Calculated properties

Cl_O in amorphous In-Zn oxide (In:Zn = 1:3), site mean; HSE06 (relaxed in HSE06) (remark: a learned potential made the glass; not checked against measurements; some sites trap no further electrons; some of its traps are shallow in r2SCAN, and may ionise in a larger cell); transition level below conduction band (+1/-1) -1.29 eV
reaction SiC(CH3)(NCH3)2* → Me-amd* + Si* on Ni/Si-terminated NiSi(010) (axes b < a < c), Me-amd: N,N'-dimethylacetamidinate; harmonic transition-state theory on optB88-vdW//rev-vdW-DF2 (remark: the same calculation in rev-vdW-DF2 missed its lab check on barriers; the surface itself rearranges; a pose that displaces a surface atom is lower); log10 of the forward rate constant in s⁻¹ (200 °C) 10.5; log10 of the forward rate constant in s⁻¹ (300 °C) 11.0; log10 of the forward rate constant in s⁻¹ (400 °C) 11.3
gas-phase dissociation Ga(OH)(Me-amd)2 → Ga(OH)(Me-amd) + Me-amd, Me-amd: N,N'-dimethylacetamidinato; B2GP-PLYP-D3(BJ)//ωB97X-D3(BJ) (remark: not checked against measurements); bond dissociation energy at 0 K 3.90 eV
wurtzite GaN (space group P6_3mc), defect pair of In replacing Ga and Li replacing Ga, charge -1, spin 1/2, about Cs symmetry, nucleus: Ga with 4 N at 1.93 to 1.97 Å, 1.94 Å from the atom with the most spin; r2SCAN on HSE06 geometries; quadrupole coupling eQVzz/h of ⁶⁹Ga 15.2 MHz; net spin on the atom (in its Voronoi cell) -0.008 electrons
amorphous GaZnO_x (Ga/Zn = 2/1), Ga atom (bonded to 4 O; 3.28 Å from the defect) at an O vacancy with one H 2.8 Å away (charge -1; as H on metal; the missing O was bonded to 2 Ga and 1 Zn; the metals nearest to the vacant site are Ga at 1.5 Å, Ga at 1.5 Å, Zn at 2.6 Å, Ga at 3.5 Å and Zn at 3.5 Å); r²SCAN (remark: such values missed their lab check; a learned potential made the glass; metals trap two of the electrons; the sign means little, as η is near 1); quadrupole coupling C_Q of ⁷¹Ga -20.2 MHz; field-gradient asymmetry η 0.98
Ni3Al (space group Pm-3m), P trapped at a vacancy of Al; r2SCAN+rVV10 on rescaled r2SCAN geometries (remark: not checked against measurements; run without spin, though r2SCAN would give the crystal moments); log10 of the vacancies per host atom needed to trap half of the P (100 °C) -55.9; log10 of the vacancies per host atom needed to trap half of the P (400 °C) -31.9; log10 of the vacancies per host atom needed to trap half of the P (800 °C) -20.8
excess oxygen atom in a-TiN, lowest-energy site, averaged over cells; r²SCAN (remark: a most stable site has a host atom moved to another place, and a lower one may have been missed; a learned potential made the glass); coordination number of O 3
reaction 1/2 [RhCl(CO)2]2(g) + 1/3 H2(g) → Rh(s) + 2 CO(g) + 2/3 HCl(g) + 1/3 Cl(g); RPBE//rev-vdW-DF2 (remark: this method missed its lab check, putting depositions too far uphill); reaction free energy with each gas at 1 bar (400 °C) 0.32 eV
tetragonal SnZn2O4 (space group P4_122), La replacing Sn; r2SCAN with HSE06 band edges (remark: this method missed its lab check); lowest stable charge -1 e
reaction Ni(CH2CHCH2)(Cp)* → Ni(Cp)* + CH2CHCH2* on Ni-terminated δ-Ni2Si(100) (axes b < a < c) precovered with 2.9 N(CH3)2 per nm², 1.05 nm² of surface per periodic cell; RPBE//rev-vdW-DF2 (remark: the surface itself rearranges; the layer rearranges into a higher form than its reference, and a lower one may exist; it binds differently on the clean surface; the clean surface's value is doubtful); energy of the transition state less that on the clean surface, both relative to the gas 3.44 eV
8-formula-unit BaTiO3 perovskite supercell with 1 Ta substituted for Ti and 1 N for O, most favorable arrangement found, cell and ions relaxed, space group Cm (No. 8), referred to pseudo-cubic axes a ≤ b ≤ c; GGA-PBEsol (remark: the same calculation in PBEsol on the r2SCAN+rVV10 structure missed its lab check); optical permittivity along a 6.04; optical permittivity along b 6.04; optical permittivity along c 6.24
amorphous In-Ga-Zn oxide (In:Ga:Zn = 1:4:1), In atom (bonded to 6 O; 3.69 Å from the defect) at an O vacancy (charge 0; the missing O was bonded to 1 In, 2 Ga and 1 Zn; nearest metals Ga at 1.5 Å, Zn at 1.7 Å, Ga at 2.3 Å, In at 2.3 Å and Ga at 3.5 Å); r²SCAN (remark: not checked against measurements; a learned potential made the glass; with the core hole its sign may differ); initial-state In 1s binding-energy shift (relative to its element's mean in the defect-free film) 0.16 eV; initial-state In 1s binding-energy shift (relative to the same atom without the defect) 0.10 eV
sapphire (Al2O3), defect pair of Si replacing Al and Si replacing Al, charge -1, spin 1/2, about C3 symmetry, nucleus: O with 1 Si at 1.79 Å and 3 Al at 1.85 to 2.03 Å, 1.79 Å from the atom with the most spin, mean of 3 alike; r2SCAN on HSE06 geometries (remark: this charge is never the stable one); quadrupole coupling eQVzz/h of ¹⁷O 1.88 MHz; net spin on the atom (in its Voronoi cell) 0.069 electrons
(001) silicon with HfO2 over an interlayer of SiO2, Hf atom (bonded to 5 O at 1.89 to 2.20 Å; 2.8 Å into the amorphous HfO2 from the SiO2/HfO2 interface nearest the channel's lower face) in a stack; HSE (remark: one small model of the interface); intrinsic-atomic-orbital (IAO) charge of Hf (ground state) 1.59 e
tetragonal AlInP2 (space group P-4m2), Be replacing In; r2SCAN with HSE06 band edges (remark: this method missed its lab check); highest stable charge 0.00 e; lowest stable charge -1 e
amorphous InGaZnO4 cooled from the melt at 270 K/ps, O atom (neighbours Ga at 1.90 Å (which has 4 O), Ga at 1.91 Å (4 O), Zn at 2.11 Å (5 O), In at 2.27 Å (5 O)), melt-quench model no. 7, without defects, 1 eV smearing, energy calibration from the experimental ZnO peak position; r2SCAN with a full core hole (remark: such values missed their lab check; a learned potential made the glass); onset of the O K-edge absorption (where the cross-section reaches 0.25 Mb) 532.55 eV; centroid of the O K-edge absorption (over 528 to 548 eV) 538.60 eV; peak energy of the O K-edge absorption (1st of 3 peaks) 535.1 eV; peak energy of the O K-edge absorption (2nd of 3 peaks) 536.9 eV; peak energy of the O K-edge absorption (3rd of 3 peaks) 538.7 eV
Cl adsorbed on W(110), 1.8 chlorine atoms per square nanometre, energetically most favourable site; rev-vdW-DF2; largest displacement of a host atom 0.07 Å; strain energy of the host lattice 0.09 eV
2H-WS2 (space group P63/mmc), C on S's site next to a vacancy of W, 2H polytype, at the measured lattice, charge 0, C1 symmetry; r²SCAN; mean distance from C to 3 S neighbours (for the defect's C) 1.798 Å; net spin moment 0 μB
4H-SiC, defect pair of Mg replacing Si and a F interstitial, at a hexagonal (h) Si lattice site, total spin moment 0 μB in the -1 charge state and 1 μB in the -2 charge state, a metastable rather than ground state in the -1 charge state; HISS (remark: a lower electronic state was found; one charge is never the lowest (negative U); from an extrapolated curve; such values missed their lab check); relaxation energy (charge -2, from the geometry of charge -1) 5.90 eV
hexagonal Pd2Si (space group P-62m), Pt replacing Si, lowest-energy inequivalent site, rich limits bounded by the elemental phases or spontaneous vacancy formation, competing compounds not considered; r²SCAN (remark: not checked against measurements); solution energy (Pd-rich, Pt from bulk Pt) -0.32 eV; solution energy (Si-rich, Pt from bulk Pt) 1.75 eV
hydroxylated m-HfO2(-111) (2.3 terminal OH nm⁻², 2.3 bridging OH nm⁻²), reaction O-Hf(OtBu)3* + H2O → O-Hf(OH)(OtBu)2* + tBuOH (co-reactant's ligand exchange; following O-H* + Hf(OtBu)4 → O-Hf(OtBu)3* + tBuOH; the grafted Hf is bonded to two O of the surface), cell cross-section 1.31 nm² parallel to the surface; rev-vdW-DF2//r2SCAN+rVV10 (remark: not checked against measurements); adsorption energy before reaction (negative if bound) -1.19 eV; reaction energy (from the separated reactants to the separated products) -0.27 eV; reaction energy (from the separated reactants to the adsorbed products, before desorption) -1.35 eV; desorption energy of the gaseous product 1.08 eV
ferroelectric orthorhombic (Pca2_1) Hf0.5Zr0.5O2(001) sandwiched between RuAl(110) electrodes under short-circuit conditions, 8 cation planes thick, ordered alloy, CsCl-type RuAl strained to fit the film, abrupt single-domain model, polarization counted from cubic fluorite, with 1 O added for each outermost cation at its top interface, polarized away from the top interface; r2SCAN+rVV10 (remark: not checked against measurements; an electrode reconstructed); out-of-plane electric field in the film (negative if it opposes the polarization) 0.4 MV/cm
substitutional Ge on the Ru site in amorphous Ru50Ti50, mean of the per-site values; r²SCAN (remark: not checked against measurements; a learned potential made the glass); substitution energy (against bulk Ge and bulk Ru) -0.57 eV
α-cristobalite SiO2(101) with 4.9 single silanols per nm², band of the Si-O stretch of OH bonded to Si (2 modes per cell) at the reacting site before the step O-Ru(C5H5)* + H2O + H2O → O-Ru(OH)* + CpH + H2O (earlier: RuCp2 binds at O-H and loses Cp as CpH), 1.6 nm² cell; GGA-PBEsol (remark: not checked against measurements); infrared intensity (per cell, field normal to the surface) 91 km/mol
gas-phase ligand exchange between WF6 and GeH4 to form WHF5 and GeH3F; CCSD(T)//ωB97X-D3(BJ) (remark: not checked against measurements; its basis overbinds saddles with such heavy atoms, so the barrier is probably too low); activation enthalpy at 298 K (from separated reactants, singlet path) 137.5 kJ/mol
cleavage of the Sc–O bond by aqueous F⁻ in the ScF2(H2O)-OSc(OH)2(H2O) cluster model of Sc2O3, microsolvated by 3 extra waters, 1 mol/L etchant, metal binds the entering ligand first; r2SCAN-D4/SMD//B3LYP-D4 (remark: this method missed its lab check; the metal has fewer neighbors than in many solids, so may react far more easily than its film; the metal may hold too few waters; ωB97M-V's barriers on metals are below measured ones; forms with a further bridge, which can be much lower, were left out); log10 of the Eyring rate per bond in s⁻¹ (25 °C, 1 mol/L of etchant) 5.0
exit-channel complex of the protolysis Ta(CH3O)5(g) + HCl(g) → Ta(CH3O)4Cl(g) + CH3OH(g), spin multiplicity 1; r2SCAN-D4//ωB97X-D3(BJ) (remark: not checked against measurements); enthalpy at 298 K relative to the separated reactants -99.0 kJ/mol
individual S atom on the (100) surface of Ag; GGA-PBEsol (remark: the same calculation in r2SCAN+rVV10 missed its lab check on barriers); hopping diffusion barrier in the easiest direction 0.850 eV
individual Y atom on the (100) surface of Ir; GGA-PBEsol (remark: the same calculation in r2SCAN+rVV10 missed its lab check on barriers); hopping diffusion barrier in the easiest direction 0.713 eV
hexagonal TiB2 (space group P6/mmm), Be interstitial; PBEsol on r2SCAN geometries (remark: not checked against measurements; may not be converged with the cell's size; it pushes an atom of B off its site); solution energy (against bulk Be) 6.05 eV
Re (space group P63/mmc), free-standing 1.91 nm thick (10-10) film, 16 atomic layers, both faces Re-terminated and cut 0.80 Å above the next layer, 300 K, current along [0001]; PBEsol + non-self-consistent spin-orbit coupling on rescaled r2SCAN geometries (remark: not checked against measurements); ballistic conductance per width (Fermi level shifted by -0.2 eV) 22.7 G₀/nm; ballistic conductance per width (Fermi level shifted by -0.1 eV) 21.0 G₀/nm; ballistic conductance per width (Fermi level shifted by +0.1 eV) 19.7 G₀/nm; ballistic conductance per width (Fermi level shifted by +0.2 eV) 18.9 G₀/nm
Si-N bond breaking in silicon nitride (modeled by the cluster SiF3-N(SiH3)2) by H2O with assistance from F⁻ in aqueous solution, 3 added explicit waters, c(etchant) = 1 mol/L, along the associative path; PBE0-D3(BJ)/SMD//B3LYP-D4 (remark: this method missed its lab check; another of the molecules may react from a side branch more easily; ωB97M-V's Si-N barriers are far below those from measured etch rates); Gibbs energy barrier at 25 °C (largest rise from the reactants or any minimum reached first) 63.6 kJ/mol